{"compound": "Fe1 Ni3 Pt1", "space_group": "I4mm, #107", "system": "under biaxial strain of +2% in the (001) plane", "method": "DFT-PBE", "near-Fermi-level density of states (DOS, window half-width ≈ 0.2 eV) [states/eV per atom]": 1.427, "near-EF spin polarization [%]": -69.55, "largest single-site spin moment (m_max) [μ_B]": 2.787, "strain energy [meV/atom]": 6.486, "half-trace of the in-plane stress tensor (compression negative) [GPa]": 3.848}
{"compound": "LiBaP", "space_group": "P-62m", "system": "+0.8% biaxial strain in the (0001) plane", "method": "DFT-PBEsol", "lowest Γ-point phonon frequency excluding acoustic modes (imaginary reported as negative) [cm-1]": 70.73}
{"compound": "Zn3SiO5", "space_group": "P4/nmm", "method": "HSE06@PBE", "computed min. direct gap [eV]": 3.435}
{"compound": "Co2 O4 Pd1 Pt1", "space_group": "P2/m, #10", "system": "under biaxial strain of +2.25% in the (010) plane", "method": "DFT-PBE", "atomic volume [Å³/atom]": 10.8}
{"compound": "Se1 Sn3 Zr5", "space_group": "P6_3/mcm, #193", "system": "under biaxial strain of -1.6% in the (0001) plane", "method": "DFT-PBEsol", "cell length a [Å]": 8.405, "c-axis length [Å]": 6.048, "density ρ [g cm⁻³]": 8.000, "average distance from each atom to its closest neighbor [Å]": 2.811, "minimum first-shell coordination distance d_min of Zr [Å]": 2.670, "largest Zr–ligand distance in the first coordination shell [Å]": 3.226}
{"compound": "Fe1 O4 Ta1", "space_group": "Cmm2, #35", "method": "LDA+U", "remark": "not the ground state", "largest single-site spin moment (m_max) [μ_B]": 4.146, "expt.": "Fe1 O4 Ta1 (P42/mnm): ordered moment 2.96 μB (for Fe, 77 K)"}
{"compound": "Cu1 Mg2 S4 Zn1", "space_group": "P4mm, #99", "method": "PET-OMAD-S (machine-learned potential)", "K0 [GPa]": 89}
{"compound": "C2 Ca1 Ga1 Sc1", "space_group": "P-4m2, #115", "method": "DFT (LDA)", "atomic volume [Å³/atom]": 15.8}
{"compound": "Ni1 Pd1 Sn2", "space_group": "Pmc2_1, #26", "method": "DFT-PBEsol", "cell length a [Å]": 3.844, "unit-cell edge length b [Å]": 6.217, "c-axis length [Å]": 5.923, "density ρ [g cm⁻³]": 9.445, "average distance from each atom to its closest neighbor [Å]": 2.574, "minimum first-shell coordination distance d_min of Sn [Å]": 2.547}
{"compound": "Al1 N4 Sc2 Y1", "space_group": "P2/m, #10", "system": "-4.5% strain along the [010] axis, no transverse cell relaxation", "method": "DFT-PBEsol", "strain energy [meV/atom]": 32.04, "stress along the uniaxial loading direction (positive for tension) [GPa]": -20.59}
{"compound": "B4 N3 P1", "space_group": "Cm, #8", "method": "GFN1-xTB (tight binding)", "atomic volume [Å³/atom]": 7.4}
{"compound": "Hf1 Mn1 Si1", "space_group": "Cmcm, #63", "method": "MACE-MPA-0 (machine-learned potential)", "Debye characteristic temperature from elastic data [K]": 401.5}
{"compound": "rutile (TiO2)", "system": "+2% strain along the [001] axis, no transverse cell relaxation", "method": "GFN1-xTB (tight binding)", "computed bandgap [eV]": 1.46, "expt.": "unstrained TiO2 (rutile, P42/mnm): band gap 3.0 eV"}
{"compound": "Hg1 Pb1", "space_group": "R-3m, #166", "method": "DFT-PBE", "atomic volume [Å³/atom]": 28.9}
{"compound": "antifluorite Mg2Sn", "space_group": "Fm-3m", "system": "+1.5% shear strain between [001] and [110]", "method": "PET-OMAD-S (machine-learned potential)", "lowest Γ-point phonon frequency excluding acoustic modes (imaginary reported as negative) [cm-1]": 182.8}
{"compound": "Nb2 Ru3 Ta3", "space_group": "R-3m, #166", "system": "at a pressure of 12 GPa", "method": "PW91", "atomic volume [Å³/atom]": 16.1}